{"formula": "Ba2Ca2Ag4TeS3F4", "sg": "No. 107", "xc": "mBEEF", "remark": "doubtful: it includes the strain energy of another functional's geometry", "E_mix (ref. BaCaAg2Te2F2 and BaCaAg2S2F2, both P4mm) [meV/atom]": 23.49}